Computed values

Y2Ir2Cu (Immm) was studied in v2-sregTM, where its calculated band-gap energy equals 0.00 eV.
Within vdW-DF3-opt1, SrC2 (C2/c) (at the lattice parameters of BaC2) is found to have a calculated band-gap energy of 2.67 eV.